Computed values

NaMnCl3 in R-3, neutral Na vacancy, 30-atom cell, from the pure elements by PET-OMat-S (machine-learned potential) → defect formation energy 3.08 eV
Pd2FeO6, neutral vacant Fe site in a sheet, 36-site supercell, all Δμ = 0 relative to the elemental phases by HSE06 (remark: doubtful: it includes the strain energy of another functional's geometry) → defect formation energy 9.44 eV
Pt3IrSb8 in R-3, neutral He interstitial defect, 24-site supercell, all Δμ = 0 relative to the elemental phases by r2SCAN → defect formation energy 2.06 eV
Zr4IrPt in P4/mcc, neutral Ir vacancy, 24-atom cell, from the pure elements by r2SCAN → defect formation energy 3.58 eV